DFT results

At the rSCAN level, CdZn2HgSTe3 (space group Amm2) shows a mean electron mass of 0.09 m_e.
At the GGA-PBEsol level, Mg2Ge4Te2SSe3 (space group Cm) shows a volume of 22.6 Å³/atom.
According to HSE06+D3(BJ), CdThBr6 (space group C2/m) has a volume of 32.4 Å³/atom.
At the SevenNet-l3i5 (machine-learned potential) level, MgYCu2 (space group Fm-3m) shows a lowest optical phonon at the zone centre (negative if imaginary) of 87.89 cm⁻¹.